Computed values

We ran DFT-PBEsol on TiSn2Ba3O9 (P4/mmm) and found that its E_form is -2.59 eV atom⁻¹.
When MoTaSe2Te2 (P-6m2) is calculated with r2SCAN+rVV10 (remark: doubtful: it includes the strain energy of another functional's geometry), the E_form is -0.47 eV atom⁻¹.
We ran GW (G0W0 from PBE) on ScN (P6_3/mmc) (+1.5% biaxial strain parallel to (0001)) and found that its calculated bandgap is 1.60 eV. Measurements on unstrained ScN (Fm-3m) find a band gap of 0.9 eV.
When Ga5Pt2Gd3Ge4 (Immm) is calculated with PBE+U, the net magnetization is 0.00 Bohr magnetons per atom.
When Mg2SbCl (R3m) is calculated with DFT-PBEsol (remark: doubtful), the one-third of the trace of the high-frequency dielectric tensor is 11.30 and the directionally averaged long-wavelength refractive index is 3.361.
When an atomically thin sheet of MoW2S3Se3 is calculated with HSE06@PBE (remark: doubtful), the ionisation energy is 5.48 eV.
When SnSi4C5 (I-4m2) (+1.5% biaxial strain parallel to (100)) is calculated with GFN1-xTB (tight binding), the calculated minimum vertical band gap is 2.094 eV.
When Zn3HgO4 (P3m1) is calculated with SevenNet-0 (machine-learned potential), the Voigt–Reuss–Hill shear modulus is 25.38 GPa, the Hill-averaged Young's modulus is 70.90 GPa, the elastic modulus C11 is 144.2 GPa, the elastic modulus C12 is 93.12 GPa, the elastic modulus C13 is 90.19 GPa and the elastic modulus C33 is 205.4 GPa.